DFT results

When the scandium indium nitride ScInN2 in P4/mmm, No. 123 is calculated with LDA, the stiffness matrix element C33 is 335.2 GPa and the stiffness matrix element C44 is 133.0 GPa. We ran GFN1-xTB (tight binding) on PbSi3Ge4 in P3m1 and found that its stiffness matrix element C33 is 104.1 GPa and its stiffness matrix element C44 is 20.17 GPa. When B4N3P in P-6m2, No. 187 is calculated with rev-vdW-DF2, the stiffness matrix element C33 is 33.38 GPa, the stiffness matrix element C44 is 4.09 GPa and the Poisson's ratio (Hill) is 0.263. We ran GFN1-xTB (tight binding) on WHfMo2S8 in P-6m2 (remark: doubtful: it relaxed to a cell whose proportions differ from the given one's by over 8%) and found that its stiffness matrix element C33 is 79.56 GPa, its stiffness matrix element C44 is 7.94 GPa and its Poisson's ratio (Hill) is 0.311.